DFT-PBEsol predicts that ZrTa2C (No. 65) has a heat of formation of -0.45 eV/atom.
optB86b-vdW predicts that Ga2AlP2As (P-3m1) has a density of states within about 0.2 eV of the Fermi energy of 0.436 states/eV per atom.
DFT (LDA) gives CaTi2O4-type magnesium aluminum oxide (remark: doubtful: it includes the strain energy of another functional's geometry) a heat of formation of -3.19 eV/atom. In experiments on MgAl2O4 (spinel, Fd-3m), the formation enthalpy is -2299.9 kJ/mol.
DFT-r2SCAN predicts that MnRh2 (No. 12) (fixed MnPd2 cell) has a lowest zone-center optical phonon frequency (negative if imaginary) of 88.09 cm^-1.